First-principles data

| formula | space group | method | result |
|---|---|---|---|
| MoNi2B4 | Immm | r2SCAN meta-GGA | closest B–B contact distance 1.77 Å; nearest-neighbour bond length d(Ni–B) 2.07 Å; nearest-neighbour bond length d(Mo–B) 2.35 Å |
| K3PaGe2O8 | #164 | r2SCAN meta-GGA | nearest-neighbour bond length d(Ge–O) 1.67 Å; nearest-neighbour bond length d(Pa–O) 2.17 Å; nearest-neighbour bond length d(K–O) 2.45 Å |
| K2Cu3Ge5O14 | P-1 | r²SCAN+U | nearest-neighbour bond length d(Ge–O) 1.73 Å; nearest-neighbour bond length d(Cu–O) 1.92 Å; nearest-neighbour bond length d(K–O) 2.72 Å |
| Sr2Bi2CuO6 | #66 | r²SCAN+rVV10 | nearest-neighbour bond length d(Cu–O) 1.86 Å; nearest-neighbour bond length d(Bi–O) 2.03 Å; nearest-neighbour bond length d(Sr–O) 2.55 Å |